Simulation summary

| formula | case | theory | remark | ΔE_mix vs. isostructural 2D HfZrO4 and 2D SnZrO4 [meV per atom] |
|---|---|---|---|---|
| Hf1 O8 Sn1 Zr2 | 2D sheet | WC | doubtful: it includes the strain energy of another functional's geometry | 15.43 |